Calculated properties

We ran r2SCAN meta-GGA on Ge_Zn (q = 0) (4-fold site) in monoclinic GeN₄SiZn₂ (#6) (32-atom simulation cell, with respect to the elemental phases) and found that its defect formation energy is 2.87 eV.
When a neutral As vacancy (site 7 of 7) in InAl7As7Sb (Cm) (48-atom cell, from the pure elements) is calculated with PBEsol+D3(BJ) (remark: doubtful: it includes the strain energy of another functional's geometry), the defect formation energy is 4.04 eV.
When V_Sr (q = 0) in monoclinic MnO₆Sr₂W (#14) (40-atom simulation cell, with respect to the elemental phases) is calculated with GAM (remark: not the ground state; doubtful: it includes the strain energy of another functional's geometry), the defect formation energy is 4.83 eV.
When a neutral Hf vacancy (14-fold site) in Hf3Rh4In (R-3m) (32-atom cell, from the pure elements) is calculated with PET-OMat-S (machine-learned potential), the defect formation energy is 2.34 eV.
When V_Mg (q = 0) in cubic La₂MgZn (#225) (32-atom simulation cell, with respect to the elemental phases) is calculated with r2SCAN meta-GGA, the defect formation energy is 0.49 eV.
When P_Al (q = 0) (site 1 of 5) in orthorhombic Al₄AsP₃ (#38) (32-atom simulation cell, with respect to the elemental phases) is calculated with r2SCAN meta-GGA, the defect formation energy is 3.47 eV.
When Hᵢ (q = 0) in tetragonal AuLa₂Pt₂ (#127) (30-atom simulation cell, with respect to the elemental phases) is calculated with r2SCAN meta-GGA, the defect formation energy is -0.24 eV.
When Ta_W (q = 0) in rhombohedral Ta₂V₃W (#166) (24-atom simulation cell, with respect to the elemental phases) is calculated with rev-vdW-DF2 (remark: doubtful: it includes the strain energy of another functional's geometry), the defect formation energy is 0.62 eV.
When V_Ni (q = 0) (5-fold site) in tetragonal HfNi₂Si₂ (#129) (40-atom simulation cell, with respect to the elemental phases) is calculated with HSE06 hybrid DFT (remark: doubtful: it includes the strain energy of another functional's geometry), the defect formation energy is 2.17 eV.
We ran MACE-MPA-0 (machine-learned potential) on a neutral Se vacancy (site 2 of 3) in TiSn3S5Se3 (P1) (24-atom cell, from the pure elements) (remark: doubtful: it includes the strain energy of another functional's geometry) and found that its defect formation energy is 1.09 eV.
We ran OFR2 on a neutral Sn vacancy (site 2 of 2) in SnGe3 (R3m) (32-atom cell, Ge-rich) (remark: doubtful: it includes the strain energy of another functional's geometry) and found that its defect formation energy is 2.72 eV.
When V_As (q = 0) (site 8 of 8) in monoclinic Al₅As₈Ga₃ (#6) (32-atom simulation cell, with respect to the elemental phases) is calculated with HSE06 hybrid DFT (remark: doubtful: it includes the strain energy of another functional's geometry), the defect formation energy is 4.07 eV.
When I_Te (q = 0) in monoclinic BaITe (#12) (30-atom simulation cell, with respect to the elemental phases) is calculated with PET-MAD-S 1.6 (machine-learned potential), the defect formation energy is -0.62 eV.
We ran r2SCAN+D3(BJ)-ATM on S_Te (q = 0) (site 1 of 3) in monoclinic In₈SSe₄Te₃ (#6) (32-atom simulation cell, with respect to the elemental phases) and found that its defect formation energy is -0.56 eV.
When In_As (q = 0) (site 3 of 6) in monoclinic As₆GaIn₆N (#8) (42-atom simulation cell, with respect to the elemental phases) is calculated with DFT (PBEsol), the defect formation energy is 2.00 eV.
When V_Ge (q = 0) (site 10 of 13) in monoclinic C₂Ge₁₃Sn (#8) (48-atom simulation cell, with respect to the elemental phases) is calculated with r2SCAN meta-GGA, the defect formation energy is -1.02 eV.